Simulation summary

| Formula | Symmetry | Case | Theory | Heat of solution of Tl [eV] | Heat of solution of Tl at saturation [eV] | Change of volume by one atom of Tl [Å³] |
|---|---|---|---|---|---|---|
| TiGe | Pnma | dilute Tl solute | r2SCAN | 2.14 | 2.14 | 10.6 |